When the (100) surface of BaLaGaO4 (I4mm) (9.9 Å film) is calculated with PBE0@PBE, the calculated E$_g$^dir is 4.229 eV.

When Hg substituting for Al in GaAlAs2 (P3m1) (under -0.8% of biaxial strain in the (0001) plane, 1 in 9) is calculated with LDA (remark: doubtful: it includes the strain energy of another functional's geometry), the energy of substitution is 1.84 eV.